At the r²SCAN+rVV10 level, Y4CuAt5 (space group C2/m, monoclinic) shows a PDOS(EF) of yttrium 4d orbitals per eV per atom of Y of 0.68, a PDOS(EF) of copper 3d orbitals per eV per atom of Cu of 0.20 and a PDOS(EF) of astatine 6p orbitals per eV per atom of At of 0.021.
According to r2SCAN, La2US5 (space group Pnma, orthorhombic) has a 300 K effective density of valence-band states NV of 5.9e+19 cm⁻³, a spacing between the uppermost valence band and the next one of like spin of 0.00 eV and an absolute energy difference between the majority- and minority-spin VBMs of 1.01 eV.
According to r2SCAN, ordered Ni3Ga0.2Al0.8 (space group P4/mmm, tetragonal) has a ρλ along the worst axis of 14.4 ×10⁻¹⁶ Ω m² and a current spin polarization of 4 %.
At the r²SCAN shifted to the HSE06 gap level, monoclinic K3Fe(CN)6 (space group P2_1/c, monoclinic) shows a zero-frequency electronic refractive index of 1.60, an electronic contribution to the dielectric constant of 2.57, a refractive index at a wavelength of 589 nm of 1.63, a Δn (long-wavelength limit) of 0.014, a Δn at 589 nm of 0.013 and an Abbe number Vd of 38. As measured, K3Fe(CN)6 (P21/c) has a refractive index of 1.569 (monoclinic).
At the r²SCAN+U level, Cu3PtO6 (space group P1, triclinic) shows a max. atomic-sphere spin moment ms of 0.90 Bohr magnetons.
At the r2SCAN level, La3Au4Zn4 (space group Immm, orthorhombic) shows an absorptive part of the interband relative permittivity at 3 eV of 9.7 and an absorptive part of the interband relative permittivity at 5 eV of 8.2.
At the r2SCAN level, clinopyroxene NaInGe2O6 shows an In quadrupolar coupling magnitude of 301 MHz, a highest nuclear quadrupole resonance frequency of indium of 50.0 MHz, a Vzz(Ge) of -11.8 ×10²¹ V/m², a (Vxx − Vyy)/Vzz at the Ge site of 0.68, a Ge quadrupolar coupling magnitude of 56.1 MHz and a highest nuclear quadrupole resonance frequency of germanium of 8.98 MHz.
According to r²SCAN+U, ZnCoF4 (space group C2/c) has a shear modulus of 28.7 GPa, an E of 73.5 GPa, a Poisson's ratio (μ) of 0.28, a volumetric mass density of 5.08 g/cm³, a bulk modulus of elasticity of 50.7 GPa and a universal anisotropic index of 5.3.
At the r²SCAN+U shifted to the HSE06 gap level, AlTaVO6 (space group P4_2nm, tetragonal) shows a zero-frequency electronic refractive index of 2.21, an electronic contribution to the dielectric constant of 4.90, a refractive index at a wavelength of 589 nm of 2.29, a Δn (long-wavelength limit) of 0.061, a Δn at 589 nm of 0.059 and an Abbe number Vd of 20.
According to r2SCAN, Rb3IrF8 (space group P6_3mc, hexagonal) has a theoretical minimum direct band gap with spin-orbit coupling of 1.74 eV.
At the r²SCAN+rVV10 level, CsBiSe2 (space group R-3m, rhombohedral) shows an E_hull of 0.0 meV atom⁻¹, a cohesive energy of 3.11 eV per atom, a volumetric mass density of 6.19 g/cm³ and a formation energy per atom including spin-orbit coupling of -0.848 eV per atom.
At the r2SCAN level, Na3MnCr3Se8 (space group R-3m, rhombohedral) shows a T_Curie of 78 K, a TMF of 275 K, an asymptotic Curie temperature of 271 K, a magnon band width of 100 meV, a spin stiffness D of 19 meV Å² and an A_exch of 0.27 pJ/m.
According to r2SCAN, La3Cu2Au4 (space group C2/m, monoclinic) has a shortest Cu–Au bond length of 2.56 Å and a shortest La–Au bond length of 3.20 Å.
At the r2SCAN level, BaAgIn2Sn (space group Imm2) shows an abs. cross section per particle volume (small sphere in water, 400–700 nm) of 14 μm²/μm³ and an abs. cross section per particle volume (small sphere in water, 700–1350 nm) of 6.1 μm²/μm³.
At the r²SCAN+rVV10 level, La4YP5 (space group I4/m, tetragonal) shows a L* (CIELAB colour) of 63, an a* coordinate in CIELAB color space of 3, a CIELAB b* of 0.00 and a CIELAB chroma C* of 3.
According to r2SCAN, Zr2IrSi2 (space group C2/m, monoclinic) has an abs. cross section per particle volume (small sphere in water, 400–700 nm) of 12 μm²/μm³ and an abs. cross section per particle volume (small sphere in water, 700–1350 nm) of 4.8 μm²/μm³.